crystal & space group & case & method & result & measured \\
\hline
3R-WS2 & - & two-dimensional crystal, layer count 1 & LDA & calculated minimum direct band gap 1.993 eV & bulk WS2 (3R, R3m): smallest direct gap = 2.06 eV (77 K, A exciton transition energy, exciton binding not added) \\
MoW4Ta3 & Pmm2 & - & PBEsol & cell parameter a 5.109 angstrom; lattice parameter b 5.130 angstrom; cell length c 5.073 angstrom & - \\